AgAl₆CuNb₄ (C2/m) / MACE-MPA-0 (machine-learned potential) / softest optical mode frequency at q = 0 (negative if unstable): 77.09 cm-1
N2S3O2 (C2/c) / r2SCAN+D3(BJ) / softest optical mode frequency at q = 0 (negative if unstable): 35.45 cm-1